Simulation summary

## gaseous SnF4(NMe3), name: tetrafluoro(trimethylamine)tin
binary-encounter-Bethe (BEB) theory on G0W0 levels//ωB97X-D3(BJ) results
remark: not checked against measurements
total electron-impact ionization cross section at 15 eV: 0.426 Å²
total electron-impact ionization cross section at 20 eV: 3.63 Å²
total electron-impact ionization cross section at 30 eV: 9.46 Å²
total electron-impact ionization cross section at 50 eV: 15.3 Å²
total electron-impact ionization cross section at 70 eV: 17.3 Å²
total electron-impact ionization cross section at 100 eV: 17.8 Å²